Calculated properties

Task: estimate the HISS result for the V_O–V_O center in monoclinic HfO2 (on the O site with 3 Hf neighbours at a mean 2.08 Å and the O site with 3 Hf neighbours at a mean 2.08 Å, net spin 1 μB at charge +3 and 0 μB at charge +2) (remark: the pair isn't bound at some charges; the host also self-traps holes; such barriers missed their lab check, and real ones can be far lower).
Answer: Marcus barrier height for hole trapping at the defect with charge +2 2.00 eV

Q: What does DFT-r2SCAN give for the Sb_Si–Au_Si center in diamond cubic Si [#227] (net spin 2 μB at charge 0 and 1 μB at charge -1) (remark: the spin is unsure; from an extrapolated curve; such barriers missed their lab check, and real ones can be far lower)?
A: The Marcus barrier height for hole trapping at the defect with charge -1 is 0.38 eV.

Q: What does DFT-r2SCAN give for the O_N–Li_Ga center in alpha-GaN (net spin 1 μB at charge 0 and 0 μB at charge -1) (remark: from an extrapolated curve; such barriers missed their lab check, and real ones can be far lower)?
A: The nonradiative electron capture barrier in the Marcus approximation, charge state 0 before capture is 1.72 eV, the classical barrier to hole trapping by the defect in charge state -1, from configuration-coordinate curves is 0.00 eV and the Marcus barrier height for hole trapping at the defect with charge -1 is 0.01 eV.

Task: estimate the DFT-HSE06 result for the H_i–Sc_Hf center in ZrHfO4 [#7] (net spin 1 μB at charge +1 and 0 μB at charge 0, in a metastable form at charge +1) (remark: the host also self-traps holes; from an extrapolated curve; such barriers missed their lab check, and real ones can be far lower).
Answer: Marcus barrier height for hole trapping at the defect with charge 0 0.09 eV

Task: estimate the DFT-r2SCAN result for the H_i–S_O center in monoclinic Ga2O3 (on the O site with 3 Ga neighbours at a mean 1.91 Å, net spin 0 μB at charge +3 and 1 μB at charge +2) (remark: one charge is never the lowest (negative U); the pair isn't bound at some charges; one vibration describes it poorly; the host also self-traps holes; from an extrapolated curve; such barriers missed their lab check, and real ones can be far lower).
Answer: Marcus barrier height for hole trapping at the defect with charge +2 0.27 eV

Task: estimate the DFT-r2SCAN result for the V_Ti defect in anatase TiO2 (net spin 1 μB at charge -3 and 0 μB at charge -4) (remark: one charge is never the lowest (negative U); from an extrapolated curve; such barriers missed their lab check, and real ones can be far lower).
Answer: nonradiative electron capture barrier in the Marcus approximation, charge state -3 before capture 0.23 eV

Task: estimate the DFT-r2SCAN result for the V_O–C_Si center in alpha-quartz SiO2 [#154] (net spin 1 μB at charge +1 and 0 μB at charge 0, in a metastable form at charge +1) (remark: one charge is never the lowest (negative U); other motions may carry the capture; one vibration describes it poorly; from an extrapolated curve; such barriers missed their lab check, and real ones can be far lower).
Answer: nonradiative electron capture barrier in the Marcus approximation, charge state +1 before capture 0.12 eV

Task: estimate the DFT-r2SCAN result for Pd on Mg's site in MgO [Fm-3m] (net spin 2 μB at charge 0 and 1 μB at charge -1) (remark: such barriers missed their lab check, and real ones can be far lower).
Answer: nonradiative electron capture barrier in the Marcus approximation, charge state 0 before capture 0.10 eV, classical barrier to hole trapping by the defect in charge state -1, from configuration-coordinate curves 1.33 eV and Marcus barrier height for hole trapping at the defect with charge -1 1.10 eV

Q: What does DD-r²SCAN give for the O_i–Si_C center in 4H-SiC (on the hexagonal site of C, net spin 0 μB at charge +2 and 1 μB at charge +1, in a metastable form at charge +1) (remark: one charge is never the lowest (negative U); other motions may carry the capture; such barriers missed their lab check, and real ones can be far lower)?
A: The nonradiative electron capture barrier in the Marcus approximation, charge state +2 before capture is 0.09 eV.

Task: estimate the DD-r²SCAN result for the O_i defect in wurtzite AlN [#186] (net spin 1 μB at charge -1 and 0 μB at charge -2, in a metastable form at charge -1) (remark: one charge is never the lowest (negative U); other motions may carry the capture; such barriers missed their lab check, and real ones can be far lower).
Answer: Marcus barrier height for hole trapping at the defect with charge -2 0.40 eV

Task: estimate the DD-r²SCAN result for the V_O–Mg_In center in bixbyite In2O3 (on the In site with 6 O neighbours at a mean 2.19 Å, net spin 1 μB at charge +2 and 0 μB at charge +1, in a metastable form at charge +1) (remark: from an extrapolated curve; such barriers missed their lab check, and real ones can be far lower).
Answer: nonradiative electron capture barrier in the Marcus approximation, charge state +2 before capture 0.49 eV

Task: estimate the DFT-r2SCAN result for Ni on La's site in hexagonal La2O3 [P-3m1] (net spin 1 μB at charge -2 and 0 μB at charge -3) (remark: it has rearranged away from the named sites; the carrier changes its orbital on the way; the host also self-traps holes; such barriers missed their lab check, and real ones can be far lower).
Answer: Marcus barrier height for hole trapping at the defect with charge -3 0.95 eV

Q: What does DFT-r2SCAN give for the V_Ga defect in cubic GaP (net spin 1 μB at charge -2 and 0 μB at charge -3) (remark: the carrier changes its orbital on the way; such barriers missed their lab check, and real ones can be far lower)?
A: The nonradiative electron capture barrier in the Marcus approximation, charge state -2 before capture is 0.83 eV and the Marcus barrier height for hole trapping at the defect with charge -3 is 0.78 eV.

Q: What does DD-r²SCAN give for the Au_C defect in C [#227] (net spin 1 μB at charge +2 and 2 μB at charge +1) (remark: the spin is unsure; such barriers missed their lab check, and real ones can be far lower)?
A: The Marcus barrier height for hole trapping at the defect with charge +1 is 0.32 eV.